Simulation summary

With RPBE + transition-state theory with r2SCAN vibrations, we obtain for dipalladium silicide (Pd₂Si) (space group P6̄2m, No. 189) (0.2 at.% Si-rich) (remark: the same calculation in r2SCAN missed its lab check on diffusion in compounds; the crystal distorts easily, so it may depend on the cell; a lower path may exist) an Arrhenius activation energy of the c-axis mass-transport diffusion coefficient of Pd (not the tracer coefficient) at 300 °C of 1.30 eV.